Calculated properties

At the LDA level, MoCu (Pmma, #51) shows an average DOS within approximately ±0.2 eV of the Fermi level of 0.725 states/eV per atom and an average Fermi velocity of 3.839 10⁵ m/s.

According to WC, Mg3Sc4Al (P4/mmm, #123) has a computed Eg of 0.00 eV.